Calculated properties

PbSnO2 (P4mm), +3.6% biaxial strain in the (001) plane by LDA => volume per atom 18.0 Å³ per atom
monoclinic ordered Sn0.125Si0.375Ge0.5 (Cm), (100) in-plane biaxial strain of +0.75% by r2SCAN => volume per atom 23.4 Å³ per atom